Calculated properties

| Crystal | Space group | Functional | Interband imaginary permittivity ε″ at 3 eV | Interband imaginary permittivity ε″ at 5 eV |
|---|---|---|---|---|
| Ca2InSn | P4/mmm | r2SCAN | 8.9 | 6.4 |
| BaLaPd2Ga2 | P-3m1 | r2SCAN | 8.1 | 3.7 |